Calculated properties

Sb4S3Se3 [P2/m] by r2SCAN+D3(BJ) -> conduction-band effective mass 0.19 m_0